Computed values

Crystal & Symmetry & Method & Mean distance from the Te site to its 4 nearest neighbours [Å] \\
\hline
molybdenum palladium telluride (MoPdTe$_4$) & P2$_1$/c & DFT-r2SCAN & 2.797 \\
RuAsTe & P2$_1$ & DFT-r2SCAN & 2.643 \\
cadmium mercury zinc telluride (CdHgZn$_2$Te$_4$) & Pm & DFT-PBEsol & 2.723 \\
Ag4HgGe2Te7 & Cc & DFT-r2SCAN & 2.754 \\
InSbTe$_2$ & C2/m & DFT-HSE06 & 3.043 \\